First-principles data

| crystal | system | method | remark | result |
|---|---|---|---|---|
| bare anatase TiO2(101) | reaction Ti* + 4 Htfac(g) → Ti vacancy holding 4 H + Ti(tfac)4(g) (tfac = trifluoroacetylacetonate) at a top Ti atom (originally bonded to 5 O), 1.55 nm² cell | rev-vdW-DF2//r²SCAN+rVV10 | r2SCAN+rVV10 missed its lab check on which materials etch | overall reaction energy per atom removed -0.82 eV |
| reactant complex of the gas-phase abstraction MoO2(acac)2 + OH → MoO2(CH3C(O)CHC(CH2)O)(acac) + H2O | doublet; acac: acetylacetonate | ωB97X-D3(BJ) | - | S_rel (298 K, 1 bar, separated reactants as zero) -127.1 J/(mol K); length of the extra carbon-oxygen bond connecting the two reaction partners 2.42 Å; Mayer bond order (MBO) of the additional C–O bond linking the reactants 0.16; q_Hirshfeld (first reactant fragment) 0.14 e; net unpaired spin population on the atoms from the first reactant 0.16 |
| Hf(MeCp)2Me(OMe) adsorbed on bare β-Mo2N(001) | not dissociated, surface concentration 0.69E14 cm-2 | vdW-DF2 | partly dissociated, with a bond stretched by over 18%; the surface is metastable, as it has a lower form | shortest Hf(adsorbate)-Mo(surface) bond length 3.02 Å |
| single Bi adatom at a close-packed step of Nb(110) | - | r²SCAN+rVV10 | the program warned about an electronic state; the slab's magnetism may be an artefact | E(step foot) − E(terrace) -0.868 eV |
| W substituting for Al at the Σ5 (310)[001] symmetric tilt grain boundary in L12 Al3Sc | 1.89 solute atoms per nm² | r²SCAN + Landauer transport | this method missed its lab check on pure metals' clean boundaries; may not be converged | solute-induced increase in specific grain boundary resistance -0.030 fΩ m²; specific resistance 1.76 fΩ m²; R̄ 50.5 %; area-normalized Landauer conductance 0.2865 ×10¹⁵ S/m² |
| Zr replacing Si near the interface of (100)-oriented orthorhombic Hf₀.₅Zr₀.₅O₂ on amorphous SiO₂ | 1.1 Å from interface 1 in a-SiO₂, coordinated by 4 O | HISS | one site in one model; shallow levels aren't counted | stable charge state (E_F at VBM of orthorhombic Hf₀.₅Zr₀.₅O₂) 2 e; favoured charge state with the Fermi level at the conduction band edge of orthorhombic Hf₀.₅Zr₀.₅O₂ -1 e |
| β-Si₃N₄(0001) (NH₂: 6.0 nm⁻², NH: 6.0 nm⁻²) | band of the skeletal bend at CH bonded to two C and Ru (mixed with the antisymmetric Ru-C stretch of CH bonded to two C and Ru; the lower in wavenumber of 2 such; 2 modes per cell) at the reacting site after the step N-H* + RuCp2 → N-Ru(C5H5)* + CpH, 1.5 nm² supercell | r²SCAN+rVV10 | such values missed their lab check in r2SCAN+rVV10; the product may have lower forms | lower end of the band's harmonic frequency range 576 cm^-1; harmonic wave number of the uppermost mode in the band 590 cm^-1 |
| bare Mo(110) | band of the symmetric Mo-C stretch of CH2 bonded to C and three Mo (mixed with the skeletal bend at CH2 bonded to C and three Mo; skeletal bend at Mo bonded to C and 10 Mo; one mode per cell) at the reacting site before the step Et* + H* → C2H6 (earlier: C2H6 dissociates at a bond to H), 1.1 nm² cell | PBEsol | not checked against measurements | IR intensity per cell with the field normal to the surface 0.0 km/mol |